[MVS] AgH2N (P-421m) (remark: doubtful): orientationally averaged effective hole mass (harmonic average) = 2.069 m₀
[WC] LiThNS (R-3m): orientationally averaged effective hole mass (harmonic average) = 1.054 m₀
[LDA (VWN)] MnAlSi (I4mm) (remark: doubtful): orientationally averaged effective hole mass (harmonic average) = 1.067 m₀
[HSE06 hybrid DFT] SnPb3STe3 (Pmm2) (remark: doubtful): orientationally averaged effective hole mass (harmonic average) = 0.121 m₀